Computed values

When the reaction [CH3O]* + Ru(EtCp)2 → EtCp* + [CH3O]Ru(EtCp) (Ru(EtCp)2 = bis(ethylcyclopentadienyl)ruthenium) at a full inhibitor layer of trimethoxy(phenyl)silane (bound by SiPh(OMe)3 → SiC8H11O2* + CH3O*; 1.1 per nm²) on bare TiN(100) slab (1.78 nm² periodic slab, gas held at 10 Pa) is calculated with transition-state theory on optB88-vdW//r²SCAN+rVV10 (remark: not checked against measurements; no saddle was found; the products lie above the transition state; with estimated vibrations), the log10 of the net rate per site in s⁻¹, ignoring competing reactions (150 °C) is -36.4, the log10 of the net rate per site in s⁻¹, ignoring competing reactions (250 °C) is -28.9 and the log10 of the net rate per site in s⁻¹, ignoring competing reactions (350 °C) is -23.7.
We ran transition-state theory on ωB97M-V//r²SCAN+rVV10 on the reaction O-H* + Mo(cht)(CO)3 → O-Mo(CO)3(cht·H)* (Mo(cht)(CO)3 = tricarbonyl(cycloheptatriene)molybdenum) on amorphous Al2O3 with 7.2 OH per nm² (1.11 nm² cell, gas at 10 Pa) (remark: r2SCAN+rVV10 missed its lab check on sticking probabilities; a lower path may exist; includes a surface proton's move; one patch of a glass that a learned potential made; the product can fall back, so it assumes a further step that takes 1 s; the slab has a lower form; with estimated vibrations) and found that its log10 of the net rate per site in s⁻¹, ignoring competing reactions (150 °C) is -11.2, its log10 of the net rate per site in s⁻¹, ignoring competing reactions (250 °C) is -12.0, its log10 of the net rate per site in s⁻¹, ignoring competing reactions (350 °C) is -12.5 and its log10 of the net rate per site in s⁻¹, ignoring competing reactions (450 °C) is -12.9.